Compound & Symmetry & System & Functional & Remark & Result & observed \\
\hline
SrPdNiZn & #160 & - & DFT (r2SCAN) & - & near-Fermi-level density of states (DOS, window half-width ≈ 0.2 eV) 0.609 states/eV per atom; average Fermi velocity 4.562 10⁵ m/s; intraband plasma frequency ω$_p$ (isotropic average) 4.638 eV; in-plane Drude plasma frequency 5.282 eV; Drude plasma frequency for light polarized along c 2.955 eV; product of resistivity and electron mean free path, averaged over directions 13.92 10⁻¹⁶ Ω m² & - \\
RuPt3Ni2 & P3m1 & on the lattice of RuCo3Ni2 & DFT (r2SCAN) & without LO-TO splitting & maximum zone-center phonon frequency (no LO-TO splitting) 376 cm^-1 & - \\
La$_2$OTe$_2$ & #72 & - & SCAN+rVV10 & - & calculated band gap 0.53 eV & - \\
ZrMoSe$_2$Te$_2$ & #187 & - & rVV10 & - & near-Fermi-level density of states (DOS, window half-width ≈ 0.2 eV) 0.613 states/eV per atom; elastic tensor component C$_{11}$ 6.64 GPa; elastic tensor component C$_{12}$ 82.66 GPa; elastic tensor component C$_{13}$ 18.35 GPa; elastic tensor component C$_{33}$ 54.24 GPa; elastic tensor component C$_{44}$ 9.38 GPa & - \\
NaHgBiBr3Cl3 & P1 & - & MACE-MPA-0 (machine-learned potential) & without LO-TO splitting & maximum zone-center phonon frequency (no LO-TO splitting) 241 cm^-1 & - \\
HfSn$_2$O$_6$ & #162 & - & DFT (r2SCAN) & doubtful: two programs disagree under PBEsol & signed birefringence (n$_ε$ − n$_ω$) -0.068 & - \\
half-Heusler TiIrSb & - & under an applied pressure of 2 GPa & DFT-PBEsol & - & frequency of the lowest Γ-point optical mode (negative values denote imaginary frequencies) 198.3 cm^-1 & - \\
MoFe$_2$GaN & #123 & - & SevenNet-l3i5 (machine-learned potential) & - & E$_f$ -0.20 eV atom⁻¹ & - \\
BaZrN2 & I-42d & - & DFT-PBEsol & without LO-TO splitting & maximum zone-center phonon frequency (no LO-TO splitting) 777 cm^-1 & - \\
Zr$_4$AlB$_7$ & #187 & - & hybrid DFT (HSE06) & - & near-Fermi-level density of states (DOS, window half-width ≈ 0.4 eV) 0.098 states/eV per atom; highest phonon frequency at q = 0 for the cell used in the calculation 805.9 cm^-1 & - \\
Ca3Al2Te6 & R3 & -3% biaxial strain in the (0001) plane & PET-OMAD-S (machine-learned potential) & - & strain energy E$_s$ 8.957 meV atom⁻¹; average in-plane normal stress (+ tensile, − compressive) -1.445 GPa & - \\
HfZr$_5$C$_3$N$_3$ & #156 & with the lattice vectors of HfNb$_5$C$_3$N$_3$ & DFT (r2SCAN) & - & room-temperature resistivity 20.3 μΩ cm & - \\
hexagonal Ni$_3$Sn & - & ε$_{biax}$ = +1.6% in the (10$\bar{1}$0) plane, all other strains zero & hybrid DFT (HSE06) & - & near-Fermi-level density of states (DOS, window half-width ≈ 0.2 eV) 0.330 states/eV per atom; strain energy E$_s$ 8.058 meV atom⁻¹; average in-plane normal stress (+ tensile, − compressive) 6.185 GPa & - \\
V2STe3 & P-3m1 & - & hybrid DFT (HSE06) & - & total magnetic moment per atom 0.35 μB/atom & - \\
V3Si2 & P4/mbm & - & PET-MAD-S 1.6 (machine-learned potential) & - & V/N 13.0 A^3/atom & - \\
SrTiSb & #139 & +0.5% biaxial strain parallel to (110) & MACE-MPA-0 (machine-learned potential) & - & V/N 27.9 A^3/atom & - \\
ZrWIr$_6$ & #187 & - & PET-OMat-S (machine-learned potential) & - & modulus of rigidity (Hill average) 169.9 GPa; Young's modulus (Voigt–Reuss–Hill average) 428.5 GPa; elastic tensor component C$_{11}$ 534.9 GPa; elastic tensor component C$_{12}$ 178.3 GPa; elastic tensor component C$_{13}$ 164.8 GPa; elastic tensor component C$_{33}$ 605.5 GPa & - \\
Ag2Zn2TeO6 & C2/m & - & PBEsol+U & - & calculated minimum vertical band gap 0.755 eV & - \\
Pd$_2$Tl$_3$ & #164 & - & DFT (r2SCAN) & - & frequency of the lowest Γ-point optical mode (negative values denote imaginary frequencies) 57.34 cm^-1 & - \\
La2Fe2Al2C & C2/m & +1.6% biaxial strain in the (001) plane & DFT (r2SCAN) & - & near-Fermi-level density of states (DOS, window half-width ≈ 0.2 eV) 0.633 states/eV per atom; strain energy E$_s$ 4.514 meV atom⁻¹; average in-plane normal stress (+ tensile, − compressive) 2.271 GPa & - \\
YbPdLi4 & F-43m & - & hybrid DFT (HSE06) & doubtful & near-Fermi-level density of states (DOS, window half-width ≈ 0.2 eV) 0.384 states/eV per atom & - \\
CaAg2S2 & P-3m1 & - & DFT-PBEsol & doubtful & mean clamped-ion dielectric constant 7.967; mean phonon thermal conductivity κ$_{ph}$ at a temperature of 300 K 0.963 W/m-K; lattice thermal conductivity κ$_⊥$ (normal to c) at 300 K 0.976 W/m-K; lattice thermal conductivity parallel to c (300 K) 0.937 W/m-K; isotopically pure lattice thermal conductivity κ$_{pure}$ at 300 K, averaged over x, y and z 0.965 W/m-K; orientationally averaged refractive index in the long-wavelength limit 2.822 & - \\
SrAu$_2$Al$_2$ & #139 & - & TPSS & - & E$_f$ -0.58 eV atom⁻¹ & - \\
pyrite-type CoPS & - & - & DFT (r2SCAN) & - & V/N 13.2 A^3/atom & - \\
MnPtNi$_4$ & #65 & - & SevenNet-l3i5 (machine-learned potential) & - & E$_f$ -0.13 eV atom⁻¹ & - \\
CsMgI$_3$ & #194 & - & DFT (r2SCAN) & - & calculated band gap 3.71 eV & band gap 4.8 eV (CsNiCl3 type, approximate value) \\
Rb$_2$Cd$_2$F$_4$BrCl & #107 & - & DFT (r2SCAN) & doubtful & hole eff. mass (directional harmonic avg.) 3.204 m₀ & - \\
In$_3$NAsSb & #156 & +0.5% [1$\bar{1}$00] uniaxial strain & DFT-PBEsol & doubtful & room-temperature resistivity 112.3 μΩ cm & - \\
TaHf$_4$VC$_3$ & #156 & - & AM05 & - & near-Fermi-level density of states (DOS, window half-width ≈ 0.2 eV) 0.943 states/eV per atom; maximum site-projected spin moment 0.006 μ_B & - \\
ZrInSeS & #160 & - & DFT (r2SCAN) & - & V/N 24.6 A^3/atom & - \\
ScTiCu$_4$GaAl & #123 & - & DFT-PBEsol & - & bulk elastic modulus 134 GPa & - \\
Hf$_3$MoZr$_2$C$_2$N$_4$ & #38 & - & DFT-PBEsol & doubtful & spin polarization near the Fermi level 3.10 % & - \\